{"compound": "S on Mo's site in free-standing monolayer MoS2 (2H) under 4% biaxial tension", "method": "DFT-HSE06", "remark": "not checked against measurements", "formation energy when neutral (from α-S and bcc Mo) [eV]": 5.99, "formation energy when neutral (Mo-rich) [eV]": 7.38, "formation energy when neutral (S-rich) [eV]": 3.22}
{"compound": "Nb_Mo-V_Se defect pair in a free-standing 2H-MoSe2 monolayer", "method": "DFT-HSE06", "remark": "not checked against measurements", "formation energy when neutral (from bcc Nb, bcc Mo and solid Se) [eV]": 2.18}
{"compound": "N on Te's site beside a vacancy of Te across the layer in free-standing monolayer 2H-MoTe2", "method": "rev-vdW-DF2", "remark": "a lower bound, as the guest's own compounds aren't counted; not checked against measurements", "formation energy when neutral (Mo-rich, with N from N2 gas) [eV]": 1.43, "formation energy when neutral (Te-rich, with N from N2 gas) [eV]": 1.96}
{"compound": "Nb_W point defect in suspended monolayer 2H-WTe2", "method": "DFT-HSE06", "remark": "depends on the cell's size; a lower bound, as the guest's own compounds aren't counted; not checked against measurements", "formation energy when neutral (W-rich, with Nb from bcc Nb) [eV]": -1.21, "formation energy when neutral (Te-rich, with Nb from bcc Nb) [eV]": -1.60}
{"compound": "Ta_W point defect in suspended monolayer 2H-WSe2", "method": "r2SCAN+rVV10", "remark": "depends on the cell's size; a lower bound, as the guest's own compounds aren't counted; not checked against measurements", "formation energy when neutral (W-rich, with Ta from bcc Ta) [eV]": -0.75, "formation energy when neutral (Se-rich, with Ta from bcc Ta) [eV]": -2.37}
{"compound": "C on S's site in free-standing monolayer 1T-ZrS2", "method": "DFT-HSE06", "remark": "the same atoms are lower as another defect; not checked against measurements", "formation energy when neutral (from graphite and α-S) [eV]": 5.10}
{"compound": "Co_W-V_S defect pair in a free-standing 2H-WS2 monolayer", "method": "r2SCAN+rVV10", "remark": "a lower bound, as the guest's own compounds aren't counted; not checked against measurements", "formation energy when neutral (W-rich, with Co from hcp Co) [eV]": 4.04, "formation energy when neutral (S-rich, with Co from hcp Co) [eV]": 2.77}
{"compound": "Cd on In's site in free-standing monolayer InSe", "method": "r2SCAN+rVV10", "remark": "not checked against measurements", "formation energy when neutral (from hcp Cd and solid In) [eV]": 1.08}
{"compound": "free-standing 1T-PtSe2 monolayer with an Co interstitial inside the layer", "method": "rev-vdW-DF2", "remark": "depends on the cell's size; not checked against measurements", "formation energy when neutral (from hcp Co) [eV]": 2.20}
{"compound": "Sb on Sn's site in free-standing monolayer 1T-SnS2", "method": "r2SCAN+rVV10", "remark": "a lower bound, as the guest's own compounds aren't counted; not checked against measurements", "formation energy when neutral (Sn-rich, with Sb from solid Sb) [eV]": 1.28, "formation energy when neutral (S-rich, with Sb from solid Sb) [eV]": -0.10}
{"compound": "vacancy of Se in free-standing monolayer PdSe2 (pentagonal)", "method": "r2SCAN+rVV10", "remark": "not checked against measurements", "formation energy when neutral (from solid Se) [eV]": 2.12, "formation energy when neutral (Se-rich) [eV]": 2.12, "formation energy when neutral (Pd-rich) [eV]": 1.87}
{"compound": "Se-substitutional N in freestanding ML 1T-SnSe2", "method": "rev-vdW-DF2", "remark": "a lower bound, as the guest's own compounds aren't counted; not checked against measurements", "formation energy when neutral (Sn-rich, with N from N2 gas) [eV]": 2.29, "formation energy when neutral (Se-rich, with N from N2 gas) [eV]": 2.70}
{"compound": "adsorbed Mo atom (Mo_ad) on free-standing monolayer 1T-PtS2", "method": "DFT-HSE06", "remark": "the same atoms are lower as another defect; a hybrid suits the metal reservoir poorly; not checked against measurements", "formation energy when neutral (from bcc Mo) [eV]": 2.83}
{"compound": "Se-substitutional Cl in freestanding ML 1T-HfSe2", "method": "r2SCAN+rVV10", "remark": "depends on the cell's size; not checked against measurements", "formation energy when neutral (from Cl2 gas and solid Se) [eV]": -0.57}
{"compound": "isolated W adatom on an unsupported hBN monolayer", "method": "r2SCAN+rVV10", "remark": "not checked against measurements", "formation energy when neutral (from bcc W) [eV]": 8.01}
{"compound": "free-standing GaSe monolayer with an Ga adatom", "method": "rev-vdW-DF2", "remark": "a carrier spreads over the cell; not checked against measurements", "formation energy when neutral (from solid Ga) [eV]": 1.57, "formation energy when neutral (Ga-rich) [eV]": 1.57, "formation energy when neutral (Se-rich) [eV]": 2.62}